First-principles data

We ran DFT (PBE) on chalcopyrite AgAlS2 and found that its lowest optical phonon frequency at Γ (imaginary shown as negative) is 37.06 cm-1, its average high-frequency dielectric constant is 5.791 and its zero-frequency electronic refractive index (directional average) is 2.406. When AgAlS2 (I-42d) is measured, the refractive index is 2.3 (chalcopyrite).